Simulation summary

cubic magnesium molybdenum oxide MgMo2O4 (Fd-3m), temperature: 300, grain: 50, mass of: Mg, mass: 300.0; Boltzmann equation in r2SCAN+U, with Mg's mass set to 300 (remark: without scattering by spins); orientation-averaged phonon thermal conductivity at 300 K from the Boltzmann transport equation using r²SCAN+U and a modified mass for one element 16.72 W/m-K; κL along the highest-κL direction with one element's mass modified (BTE, r²SCAN+U, 300 K) 16.72 W/m-K; lowest directional κL at 300 K (r2SCAN+U, phonon BTE, one element's mass altered) 16.72 W/m-K; ratio of highest to lowest directional lattice thermal conductivity at 300 K from the Boltzmann transport equation with r2SCAN+U and a modified atomic mass for one element 1.00; average isotopically pure lattice thermal conductivity at 300 K (BTE, r2SCAN+U, atomic mass of one element modified) 18.63 W/m-K; r²SCAN+U phonon BTE thermal conductivity in the a direction at 300 K with a modified mass for one atomic species 16.72 W/m-K
monoclinic nickel manganese oxide Ni2Mn3O8 (C2/m), temperature: 300, mass of: Ni, mass: 300.0; Boltzmann equation in r2SCAN+U, with Ni's mass set to 300 (remark: without scattering by spins); orientation-averaged phonon thermal conductivity at 300 K from the Boltzmann transport equation using r²SCAN+U and a modified mass for one element 18.36 W/m-K; κL along the highest-κL direction with one element's mass modified (BTE, r²SCAN+U, 300 K) 22.84 W/m-K; lowest directional κL at 300 K (r2SCAN+U, phonon BTE, one element's mass altered) 12.96 W/m-K; ratio of highest to lowest directional lattice thermal conductivity at 300 K from the Boltzmann transport equation with r2SCAN+U and a modified atomic mass for one element 1.76; average isotopically pure lattice thermal conductivity at 300 K (BTE, r2SCAN+U, atomic mass of one element modified) 19.26 W/m-K; r²SCAN+U phonon BTE thermal conductivity in the a direction at 300 K with a modified mass for one atomic species 13.17 W/m-K